Calculated properties

At the HSE06 on r2SCAN geometries level, an O atom (bonded to 3 Ga; 3.87 Å from the defect) at interstitial H (charge +1; as a hydroxyl; nearest metals Ga at 2.4 Å, Ga at 2.7 Å, Ga at 3.1 Å, Ga at 3.3 Å and Ga at 3.3 Å) in amorphous Ga2O3 (remark: such values missed their lab check; a learned potential made the glass) shows a quadrupole coupling C_Q of ¹⁷O of 4.66 MHz.

According to r2SCAN, an O atom (bonded to 1 In, 2 Ga and 1 Zn; 2.84 Å from the defect) at an O vacancy holding two H (charge 0; as two H on metals; the missing O was bonded to 1 In and 2 Ga; nearest metals Ga at 2.1 Å, In at 2.1 Å, Ga at 2.4 Å, Ga at 3.2 Å and In at 3.7 Å) in amorphous indium gallium zinc oxide with an atomic ratio of In:Ga:Zn = 3:2:1 (remark: such values missed their lab check; a learned potential made the glass) has a quadrupole coupling C_Q of ¹⁷O of 2.16 MHz and a field-gradient asymmetry η of 0.82.

According to LAK on r2SCAN geometries, an O atom (bonded to 4 In; 3.83 Å from the defect) at interstitial H (charge +1; as a hydroxyl; nearest metals In at 2.4 Å, In at 2.7 Å, In at 2.8 Å, In at 2.9 Å and In at 3.7 Å) in In2O3 in the amorphous phase (remark: such values missed their lab check; a learned potential made the glass) has a quadrupole coupling C_Q of ¹⁷O of 1.87 MHz.

According to HSE06 on r2SCAN geometries, an O atom (bonded to 1 In and 2 Ga; 3.76 Å from the defect) at an O vacancy holding two H (charge +2; as one H on metal and a hydroxyl; the missing O was bonded to 2 In and 1 Ga; nearest metals Ga at 1.9 Å, In at 2.7 Å, Ga at 3.0 Å, Ga at 3.2 Å and In at 3.4 Å) in amorphous indium-gallium oxide (1:2 In:Ga) (remark: such values missed their lab check; a learned potential made the glass) has a quadrupole coupling C_Q of ¹⁷O of 5.96 MHz.

According to r2SCAN, an O atom (bonded to 3 Ga; 3.40 Å from the defect) at an O vacancy (charge 0; the missing O was bonded to 1 In and 2 Ga; nearest metals Ga at 1.8 Å, In at 1.8 Å, Ga at 2.6 Å, Ga at 3.3 Å and Ga at 3.3 Å) in amorphous indium gallium zinc oxide with an atomic ratio of In:Ga:Zn = 1:4:1 (remark: such values missed their lab check; a learned potential made the glass) has a quadrupole coupling C_Q of ¹⁷O of 4.11 MHz and a field-gradient asymmetry η of 0.86.

According to r2SCAN, an O atom (bonded to 1 In and 3 Zn; to 2 In and 2 Zn without the defect; 3.73 Å from the defect) at an O vacancy holding one H (charge -1; as H on metal; the missing O was bonded to 3 In and 1 Zn; nearest metals In at 2.0 Å, In at 2.1 Å, Zn at 2.4 Å, Zn at 3.2 Å and Zn at 3.2 Å) in amorphous indium gallium zinc oxide with an atomic ratio of In:Ga:Zn = 2:1:3 (remark: such values missed their lab check; a learned potential made the glass; it may ionize in a larger cell; metals trap two of the electrons, and in HSE06 such forms are almost never as stable as charge +1; includes a lasting rearrangement of the glass) has a quadrupole coupling C_Q of ¹⁷O of -1.72 MHz and a field-gradient asymmetry η of 0.54.

At the r2SCAN with semicore states level, an O atom (bonded to 2 In and 1 Ga at 1.85 to 2.13 Å) in amorphous indium gallium zinc oxide with an atomic ratio of In:Ga:Zn = 3:1:1 (melt-quench model no. 5, without defects) (remark: such values missed their lab check; a learned potential made the glass; the sign means little, as η is near 1) shows a quadrupole coupling C_Q of ¹⁷O of -3.57 MHz.

According to r2SCAN, an O atom (bonded to 1 Ga and 2 Zn; 2.41 Å from the defect) at an O vacancy (charge 0; the missing O was bonded to 2 Ga and 2 Zn; nearest metals Ga at 1.6 Å, Ga at 1.8 Å, Zn at 2.5 Å, Zn at 2.6 Å and Zn at 2.8 Å) in amorphous gallium-zinc oxide (2:1 Ga:Zn) (remark: such values missed their lab check; a learned potential made the glass) has a quadrupole coupling C_Q of ¹⁷O of 5.52 MHz and a field-gradient asymmetry η of 0.16.

According to r2SCAN with semicore states, an O atom (bonded to 4 In at 2.13 to 2.28 Å) in amorphous In-Zn oxide (In:Zn = 5:1) (defect-free, quenched sample 3) (remark: such values missed their lab check; a learned potential made the glass) has a quadrupole coupling C_Q of ¹⁷O of 3.57 MHz.

According to LAK on r2SCAN geometries, an O atom (bonded to 3 Ga at 1.85 to 2.08 Å) in amorphous gallium-zinc oxide (5:1 Ga:Zn) (melt-quench model no. 4, without defects) (remark: such values missed their lab check; a learned potential made the glass; the sign means little, as η is near 1) has a quadrupole coupling C_Q of ¹⁷O of 4.22 MHz.

According to LAK on r2SCAN geometries, an O atom (bonded to 1 In, 2 Ga and 1 Zn; 3.09 Å from the defect) at interstitial H (charge -1; as H on metal; nearest metals Ga at 1.7 Å, Zn at 2.2 Å, In at 2.2 Å, Zn at 2.8 Å and In at 3.1 Å) in amorphous indium gallium zinc oxide with an atomic ratio of In:Ga:Zn = 1:1:2 (remark: such values missed their lab check; a learned potential made the glass; usually not the lowest form at this charge) has a quadrupole coupling C_Q of ¹⁷O of 1.20 MHz.

At the LAK on r2SCAN geometries level, an O atom (bonded to 1 In, 1 Ga and 1 Zn; 2.78 Å from the defect) at an O vacancy (charge +2; the missing O was bonded to 2 Ga and 1 Zn; nearest metals Ga at 2.5 Å, Zn at 2.7 Å, Ga at 2.7 Å, Ga at 2.9 Å and Ga at 3.1 Å) in amorphous indium gallium zinc oxide with an atomic ratio of In:Ga:Zn = 1:2:1 (remark: such values missed their lab check; a learned potential made the glass) shows a quadrupole coupling C_Q of ¹⁷O of 4.07 MHz.